First-principles data

Formula  Case  Functional  Remark  Energy of adsorption before reaction, with negative values for bound states [eV]  Overall reaction energy, from separated reactants to separated products [eV]  Product-complex energy relative to the separated reactants (products adsorbed, not yet desorbed) [eV]  Energy cost of desorbing the gaseous product from the surface [eV]
Si(100)-(2×1), with one H on each dimer atom  reaction Si-H* + SiMe3(NMe2) → Si-SiMe3* + HNMe2 (ligand exchange on a hydrogen-ended surface), 1.18 nm² cell  HSE06-D3(BJ)//r2SCAN+rVV10  not checked against measurements  -0.56  -0.16  -0.49  0.33